Computed values

## C14H12Br4 (#2)
r2SCAN+rVV10 results
average Bader charge of C: -0.02 e
average Bader charge of H: 0.08 e
average Bader charge of Br: -0.19 e

## La4Ni2Al5 (#10)
r2SCAN results
average Bader charge of La: 1.19 e
average Bader charge of Ni: -1.12 e
average Bader charge of Al: -0.51 e